PBEsol predicts that hexagonal BaAl2Fe2O7 (barium aluminum iron oxide) [P63/m, #176] (at 4.5 GPa) has a volume of 12.2 Å³ per atom.
PBEsol predicts that Zr4C2AsSe [P-6m2] has a volume of 16.0 Å³ per atom.
LAK predicts that Au3AgSn4 [R3] (remark: doubtful: it relaxed to a cell whose proportions differ from the given one's by over 8%) has a volume of 24.8 Å³ per atom.
PET-OMat-S (machine-learned potential) gives hexagonal HfNiGe (hafnium nickel germanide) [P-62m, #189] a volume of 15.4 Å³ per atom.
r2SCAN gives Lu4CGa2 [I4/mmm] a volume of 21.9 Å³ per atom.
PET-OMat-S (machine-learned potential) predicts that tetragonal Sc-Ti-Cd compound Sc4TiCd5 [P4/mmm, #123] (biaxially strained by +0.5% in the (110) plane) has a volume of 21.7 Å³ per atom.
PET-OMAD-S (machine-learned potential) gives rhombohedral Hg2Cd3S3Te2 [R3m, #160] a volume of 28.5 Å³ per atom.
r2SCAN+rVV10 gives monoclinic Pd-Au-Ni-Sn compound Pd4AuNiSn4 [Pm, #6] a volume of 18.4 Å³ per atom.